gas-phase reaction Pt(PF3)2 → Pt(PF3) + PF3
functional: PBE0-D3(BJ)
remark: not checked against measurements
bond dissociation energy at 298 K (as an enthalpy): 185.2 kJ/mol
ΔS$_{rxn}$ at 298 K and 1 bar: 146 J/(mol K)